Calculated properties

Task: estimate the DFT (r2SCAN) result for the (101) face of Sn3Ga5In7Zr5 (I4/m).
Answer: E_surf 0.8 J/m^2

Q: What does DFT (r2SCAN) give for the (21-31) face of Pd3Hf5 (P63/mcm) (remark: perhaps lowered by a distortion)?
A: The E_surf is 1.8 J/m^2.

Q: What does DFT (r2SCAN) give for the (201) face of Ti3CaO7 (P21/m)?
A: The E_surf is 0.8 J/m^2.

Q: What does DFT (r2SCAN) give for the (114) face of Ca8As2S5 (I4/mmm)?
A: The E_surf is 0.7 J/m^2.

Q: What does DFT (r2SCAN) give for the (010) surface of Zn3Ta2O8 (C2/c)?
A: The E_surf is 0.9 J/m^2.

Task: estimate the DFT (r2SCAN) result for the (100) face of RuNi4Y (Cmmm).
Answer: E_surf 2.1 J/m^2

Q: What does DFT (r2SCAN) give for the (0001) face of La3Ca2Ge3 (P63/mcm)?
A: The E_surf is 0.7 J/m^2.

Task: estimate the DFT (r2SCAN) result for the (021) face of Ta4CN3 (C2).
Answer: E_surf 3.1 J/m^2

Task: estimate the DFT (r2SCAN) result for the (001) face of Al4CoFe3 (P4/mmm).
Answer: E_surf 2.7 J/m^2

Q: What does DFT (r2SCAN) give for the (10-11) face of MoNbTiN3 (R3c)?
A: The E_surf is 2.6 J/m^2.

Q: What does DFT (r2SCAN) give for the (221) face of Fe4CaP2 (P42/mnm)?
A: The E_surf is 1.4 J/m^2.

Q: What does DFT (r2SCAN) give for the (102) face of MoTiN2 (Pmm2)?
A: The E_surf is 3.1 J/m^2.

Task: estimate the DFT (r2SCAN) result for the (100) face of WScBaKO6 (F-43m).
Answer: E_surf 1.1 J/m^2

Q: What does DFT (r2SCAN) give for the (102) face of MgNaRb13Ge16 (P21/c)?
A: The E_surf is 0.3 J/m^2.

Q: What does DFT (r2SCAN) give for the (11-2) face of W3TaB4 (Cm)?
A: The E_surf is 2.8 J/m^2.

Q: What does DFT (r2SCAN) give for the (10-10) face of RbLaO4C (P-6m2)?
A: The E_surf is 0.5 J/m^2.